{"formula": "C2As2F12N2Te4", "sg": "P21/c", "case": "under 4 GPa pressure", "xc": "r²SCAN+D3(BJ)", "remark": "without LO-TO splitting", "top optical phonon [cm⁻¹]": 2387}
{"formula": "Zr4N3", "sg": "R3m", "case": "biaxial ε_∥ = +1.6%, (0001) plane", "xc": "LDA", "energy relative to the unstrained cell [meV/atom]": 9.169, "mean in-plane stress, positive in tension [GPa]": 6.486}
{"formula": "B2 RhAl", "sg": "Pm-3m", "case": "-1.5% biaxial strain in the (001) plane", "xc": "HSE06", "density of states within about 0.2 eV of the Fermi level [states/eV per atom]": 0.195, "mean Fermi velocity [10⁵ m/s]": 8.251}
{"formula": "Sc2AsBi", "sg": "P4/mmm", "xc": "r2SCAN", "density of states within about 0.2 eV of the Fermi level [states/eV per atom]": 0.113, "shear modulus (Hill average) [GPa]": 46.43, "Young's modulus (Hill average) [GPa]": 115.6, "elastic constant C11 [GPa]": 134.2, "elastic constant C12 [GPa]": 63.59, "elastic constant C13 [GPa]": 28.63}